| crystal | symmetry | method | energy relative to the P4322 order [meV/atom] |
|---|---|---|---|
| SiGe | Pmma | GFN1-xTB (tight binding) | 0.615 |